DFT-HSE06 gives Na₃RuF₇ [Cm, No. 8] (remark: doubtful) a mean electron mass of 8.41 electron masses.
PET-OMat-S (machine-learned potential) predicts that CoPd₃ [P4/nmm, No. 129] has an energy of formation of 0.01 eV per atom.
DFT-PBEsol gives FeAu₂In₂ [P3̄m1, No. 164] a net moment of 0.60 μB per atom.
DFT-r2SCAN gives Ag₂MnSiSe₄ [I4̄, No. 82] an energy of formation of -0.50 eV per atom.
DFT (LDA) predicts that TlTe [I4/mcm] has a calculated band gap of 0.00 eV.
rev-vdW-DF2 gives HgCdSTe [R3m, No. 160] (biaxial ε_∥ = -1%, (0001) plane) (remark: without LO-TO splitting) a top optical phonon of 247 cm⁻¹.
DD-r2SCANH gives C7H5F2NO [P21] (at 6 GPa) a calculated band gap of 5.59 eV.
DFT-r2SCAN predicts that Pb₃HgS₄ [P1, No. 1] has a density of 7.460 g/cm³, a mean distance to the nearest neighbour of 2.660 Å, a lattice constant a of 7.345 Å, a lattice constant b of 8.194 Å, a lattice constant c of 8.428 Å and a mean distance from the S site to its first shell of neighbours of 2.950 Å.
DFT-PBEsol predicts that Mg₅NiIn [P4/mmm, No. 123] (biaxial ε_∥ = +0.75%, (001) plane) has a volume of 20.3 Å³ per atom.
DFT-r2SCAN predicts that Ni₃Cu₂Ga [Cmmm, No. 65] (uniaxially strained by +2% along [001]) has a lattice constant a of 3.653 Å, a lattice constant b of 10.82 Å, a lattice constant c of 3.405 Å, a density of 9.198 g/cm³, a mean distance to the nearest neighbour of 2.471 Å and a shortest distance from Ga to its first shell of neighbours of 2.475 Å.
DFT-HSE06 gives Mg2CdZnO4 [P3m1] (+2.4% biaxial strain in the (0001) plane) a mean electron mass of 0.34 electron masses.
HSEsol gives S₂I [C2/m, No. 12] a calculated smallest direct gap of 1.457 eV.